In2Ga4P5As (Cm) / PET-OMAD-S+D3(BJ) (machine-learned potential) / lowest ω_opt(Γ) (< 0 if imaginary): 33.16 1/cm
BSb, 2D form, +1% biaxial strain in its plane / LDA / lowest ω_opt(Γ) (< 0 if imaginary): 134.0 1/cm